compound; space group; system; method; remark; result
ordered Zr₀.₅Ti₀.₅Si₂; F222; Nb(Zr), 1 out of 6; r2SCAN; -; DOS near EF (about ±0.4 eV) 0.320 states/eV per atom
HfTiNbN3; I4mm; neutral Nb-on-Ti antisite, 30-atom cell; WC; -; DOS near EF (about ±0.4 eV) 0.349 states/eV per atom
PdSeS; Pca21; -; r2SCAN; doubtful; DOS near EF (about ±0.4 eV) 0.134 states/eV per atom
ordered W₀.₅Mo₀.₅Si₂; Cmme; -; PBE; -; DOS near EF (about ±0.4 eV) 0.119 states/eV per atom
tantalum diselenide; -; atomically thin sheet; r2SCAN; -; DOS near EF (about ±0.4 eV) 0.483 states/eV per atom
Zr₂Zn; I4/mmm; V(Zr)×, supercell size: 27 atoms; LDA; -; DOS near EF (about ±0.4 eV) 0.951 states/eV per atom
AlW₂N; P6₃/mmc; B(N), 1 out of 8; r2SCAN; -; DOS near EF (about ±0.4 eV) 0.551 states/eV per atom
Ni₅Zr; F4̄3m; Co(Ni) (16-fold site), 1 out of 20; PBE; doubtful; "DOS near EF (about ±0.4 eV) 1.043 states/eV per atom; spin polarisation near the Fermi level -22.49 %; total magnetic moment per cell 3.426 Bohr magnetons"
ordered TiS₀.₅Se₁.₅; P3m1; Te(Se) (site 2 of 3), 1 out of 12; PBE+D3(BJ); -; DOS near EF (about ±0.4 eV) 0.324 states/eV per atom
AuLi₂P; P6₃/mmc; Cd(Li), 1 out of 16; PBE; -; DOS near EF (about ±0.4 eV) 0.136 states/eV per atom
Al₄CuRu; P4/mmm; -; r2SCAN; -; DOS near EF (about ±0.4 eV) 0.342 states/eV per atom
CsCl-type LiPd; Pm-3m; Pt substituting for Pd, 1 in 16; PBEsol; -; DOS near EF (about ±0.4 eV) 0.339 states/eV per atom
ordered Hf₀.₅Zr₀.₅N; P6̄m2; V(Zr)×, supercell size: 36 atoms; PBEsol; -; DOS near EF (about ±0.4 eV) 0.261 states/eV per atom
Hf3ZrTi4Si8; Pm; neutral Ti vacancy (site 1 of 4), 32-atom cell; LDA; -; DOS near EF (about ±0.4 eV) 0.441 states/eV per atom
B2NAs; C2/m; C substituting for N, 25% C; r2SCAN; -; DOS near EF (about ±0.4 eV) 0.149 states/eV per atom
Mo₃TiN₄; P6̄m2; S(N) (next to 6 Mo), biaxial ε∥ = +1.5% on (0001), doping level 1/16; PBE; -; DOS near EF (about ±0.4 eV) 0.498 states/eV per atom
TiHf₂CN₂; I4mm; W(Ti), 1 out of 5; PBEsol; -; DOS near EF (about ±0.4 eV) 0.304 states/eV per atom
PtWS₃Te; P3m1; Ta(W), 1 out of 4; PBE; -; DOS near EF (about ±0.4 eV) 0.543 states/eV per atom
TlNi₂Se₂; I4/mmm; S(Se), 1 out of 10; PBE; -; DOS near EF (about ±0.4 eV) 0.949 states/eV per atom
Al₅GaN₃As₃; P3m1; Hg(Al) (site 5 of 5), 20% Hg doping; PBEsol; -; DOS near EF (about ±0.4 eV) 0.168 states/eV per atom
LiMnAs; P4/nmm; neutral Li-on-As antisite, 24-atom cell; RPBE; -; "DOS near EF (about ±0.4 eV) 0.516 states/eV per atom; spin polarisation near the Fermi level -7.54 %; total magnetic moment per cell 15.6 Bohr magnetons; largest local spin magnetic moment μ_spin 2.524 Bohr magnetons"
ordered W₀.₇₅Mo₀.₂₅Te₁.₇₅Se₀.₂₅; Pm; -; PBE; -; DOS near EF (about ±0.4 eV) 0.310 states/eV per atom
Pb2Si4C5Ge; Cm; -; r2SCAN; -; DOS near EF (about ±0.4 eV) 0.068 states/eV per atom
1T-platinum ditelluride; -; As(Te), 1 out of 18; rSCAN; -; DOS near EF (about ±0.4 eV) 0.314 states/eV per atom